- MoNi4Pd3 (space group I4/mmm): r2SCAN meta-GGA resistivity times mean free path along worst axis 14.6 ×10⁻¹⁶ Ω m²
- HfNiRhCu (space group Pmmm, orthorhombic): r2SCAN meta-GGA resistivity times mean free path along worst axis 41.2 ×10⁻¹⁶ Ω m²
- K3Pd3P2 (space group R-3m): r2SCAN meta-GGA resistivity times mean free path along worst axis 39.8 ×10⁻¹⁶ Ω m²
- Zr₄RhPd (space group P4/mmm, tetragonal): r2SCAN meta-GGA resistivity times mean free path along worst axis 17.5 ×10⁻¹⁶ Ω m²
- Ca₂RhCu (space group P2₁/m, monoclinic): r2SCAN meta-GGA resistivity times mean free path along worst axis 53.0 ×10⁻¹⁶ Ω m²
- SrCa2InO (space group P4/mmm): r2SCAN+rVV10 resistivity times mean free path along worst axis 98.9 ×10⁻¹⁶ Ω m²
- Pd₂Si (space group Pnma, orthorhombic): r2SCAN meta-GGA resistivity times mean free path along worst axis 29.8 ×10⁻¹⁶ Ω m²
- Sn5AsTe4 (space group I4/mmm): r2SCAN+rVV10 resistivity times mean free path along worst axis 44.2 ×10⁻¹⁶ Ω m²